Computed values

1. LiCaRuGa$_3$ in R3m, #160, biaxially strained by +0.75% in the (0001) plane: HISS+SOC computed band-gap energy 0.0 eV